DFT results

4H-SiC, C-site F, 4H structure, off-center F_C(h) with charge -1, phonon scattering by carriers excluded, direction-averaged by PBEsol (partly with r²SCAN force constants) + T-matrix and Boltzmann transport (remark: the same calculation in r2SCAN missed its lab check on dopants that give free carriers; the defect's scattering is probably a little low; from a small supercell, whose images affect the defect strongly) → lattice thermal conductivity at 300 K (1e17 defects/cm³) 422 W/(m K), lattice thermal conductivity at 300 K (1e18 defects/cm³) 398 W/(m K), lattice thermal conductivity at 300 K (1e19 defects/cm³) 294 W/(m K), lattice thermal conductivity at 300 K (1e20 defects/cm³) 147 W/(m K)
Cl2 adsorbed on fluorinated α-Al2O3(0001), with 15.3 bridging F per nm², coverage 0.73 per nm², intact by r²SCAN+rVV10 → deformation energy of the surface 0.00 eV, deformation energy of the adsorbate 0.00 eV, interaction energy of the deformed adsorbate and surface -0.18 eV, nonlocal dispersion term of the adsorption energy -0.13 eV, zero-point energy change on adsorption 0.01 eV, highest harmonic wavenumber of the adsorbate 553 cm-1
the gas-phase dissociative ionization e⁻ + Si(OMe)2(OiPr) → Si(OMe)2⁺ + OiPr + 2 e⁻ by PBE0-D3(BJ)//ωB97X-D3(BJ) (remark: not checked against measurements) → thermochemical threshold energy at 0 K 11.29 eV
the gas-phase reaction Ge2H6 + HF → GeH3F + GeH4 by PBE0-D3(BJ) (remark: not checked against measurements; the barrier from the reactants' complex may be much higher) → activation enthalpy at 298 K (one step, from separated reactants) 169.9 kJ/mol, activation entropy at 298 K and 1 bar (one step, from separated reactants) -116 J/(mol K)
Si-O bond breaking by H2SO4(aq) in SiO2 modeled as a Si(OH)3-OSiH3 cluster, 3 additional explicit water molecules, 1 M preassociated etchant, associative pathway by LC-ωPBE-D3(BJ)/SMD//B3LYP-D4 (remark: this method missed its lab check) → Gibbs energy barrier at 25 °C (largest rise from the reactants or any minimum reached first) 69.9 kJ/mol, log10 of the Eyring rate per bond in s⁻¹ (25 °C, 1 mol/L of preassociated etchant) 0.5
amorphous mixed oxide of indium, gallium and zinc in the atomic proportions 3:1:2, In atom (bonded to 5 O; to 6 O without the defect; 3.38 Å from the defect) at interstitial H (charge +1; as a hydroxyl; nearest metals In at 2.4 Å, In at 2.6 Å, In at 2.8 Å, In at 2.9 Å and In at 3.4 Å) by HSE06 on r²SCAN geometries (remark: such values missed their lab check, which had only other elements; a learned potential made the glass) → quadrupole coupling C_Q of ¹¹⁵In 216 MHz
zinc-blende SiC (3C, F-43m) containing 4.5×10²⁰ Sb atoms/cm³ in place of 0.926% of the C atoms, regularly spaced neutral dopants, constrained to the pristine r2SCAN cell, no SO coupling by r²SCAN (remark: the same calculation in HSE06 missed its lab check) → optical effective mass (undoped host with as many electrons in rigid bands) 0.327 m_e, unscreened plasma energy (undoped host with as many electrons in rigid bands) 1.38 eV
Al(CH3)2I(ads) → Al(CH3)2(ads) + I(ads) on Al-terminated Al3Ti(110) by r²SCAN+rVV10//rev-vdW-DF2 (remark: the same calculation in rev-vdW-DF2 missed its lab check; no saddle, as the path falls straight to the products; further bonds break past the saddle; the top lies below the separated reactants or products) → energy of the proposed path's top relative to the gas-phase reactant -1.48 eV
polar orthorhombic (space group No. 29) Hf0.5Zr0.5O2 with Sn on 6.25% of cation sites and uncompensated V_O on 3.12% of the O sublattice, stress-free, one Hf15Zr15Sn2O62 SQS, homogeneous ferroelectric reversal, oxygen shifting across the cation planes via the Pbcm phase by r²SCAN+rVV10 → volume per cation site (at the transition state) 32.84 Å³, computed band gap (at the transition state) 3.10 eV
gas-phase ion-pair formation e⁻ + MgMeCl → MgMe⁺ + Cl⁻ + e⁻ by PBE0-D3(BJ)//ωB97X-D3(BJ) (remark: not checked against measurements) → thermochemical threshold energy at 0 K 7.94 eV
gas-phase reaction Ru(C4H6)(CO)3 → Ru(C4H6)(CO)2 + CO, C4H6: butadiene by r²SCAN-D4//PBE0-D3(BJ) (remark: this method missed its lab check) → bond dissociation enthalpy at 298 K 183.2 kJ/mol
Si vacancy near the interface of SiO2 on Si(001) under 1.5% biaxial compression, 2.1 Å into the Si from interface 1, at a site bonded to 4 Si by HSE06 (remark: one site in one model) → net spin moment (charge state +2) 0.00 μB, shortest distance across the vacancy, Si-Si (charge state +2) 2.42 Å
gas-phase dissociative electron attachment e⁻ + AlH(OSiMe3) → Al(OSiMe3) + H⁻ by B2GP-PLYP-D3(BJ)//ωB97X-D3(BJ) (remark: not checked against measurements) → thermochemical threshold energy at 0 K 0.90 eV
superlattice of alternating rutile TiO2 and GeO2 layers in the (110) orientation, 1 and 3 cation planes in turn, stress-free, space group Pmmm, the ideal rutile cell's axes a ≤ b, single domain at 0 K and fixed strain by r²SCAN+rVV10 with PBEsol's Born charges and ε∞ (remark: this method missed its lab check; functionals disagree on whether it's polar; undoped rutile TiO2 comes out much too soft) → permittivity between fields of ±1 MV/cm (normal to the layers) 18.4, polarization induced by 1 MV/cm (normal to the layers) 1.54 μC/cm², energy density stored at 1 MV/cm (normal to the layers) 0.76 J/cm³
F interstitial in amorphous In-Ga-Zn-O (In:Ga:Zn = 10:1:1), Fermi energy at EC, chemical potential set by ½F2 by HSE06 (remark: a learned potential made the glass; not checked against measurements) → standard deviation over sites of the formation energy (charge -1) 0.34 eV
one Mo atom on free-standing monolayer 1H-WS2 with two neighbouring empty S columns by HSE06+rVV10 on r²SCAN+rVV10 geometries (remark: the same calculation in r2SCAN+rVV10 missed its lab check) → binding energy (at its deepest site, against the free atom, positive if bound) 4.12 eV, energy relative to the free atom (at the transition state for passing through) -2.02 eV, energy relative to an adatom on the pristine sheet (at its deepest site) -3.33 eV, energy relative to an adatom on the pristine sheet (at the transition state for passing through) -1.23 eV